DFT results

Q: What does HSE06 hybrid DFT give for HgPb2Sr4 (No. 166)?
A: The calculated band gap is 0.32 eV.

Task: estimate the sX-LDA result for C20H16Br4InS8Se8 (No. 2) (under 1 GPa).
Answer: calculated band gap 0.00 eV

Task: estimate the PBEsol+SOC result for OsRb3S4 (No. 139).
Answer: calculated band gap 0.00 eV

Q: What does OFR2 give for Ba2YZrO6 (C2/m) (+2.25% biaxial strain in the (010) plane)?
A: The calculated band gap is 0.00 eV.

Task: estimate the r2SCAN meta-GGA result for AgScZn6 (No. 123).
Answer: calculated band gap 0.00 eV

Q: What does mTASK give for CoNiSi (No. 62) (under 15 GPa)?
A: The calculated band gap is 0.00 eV.

Q: What does HSE06 hybrid DFT give for BiCa2O6Ru (No. 12)?
A: The calculated band gap is 0.85 eV.

Task: estimate the DD-PBE0 result for C34H22S4 (C2/m) (at 0.5 GPa) (remark: doubtful: the k-mesh, or the interpolation on it, may be too coarse).
Answer: calculated band gap 1.58 eV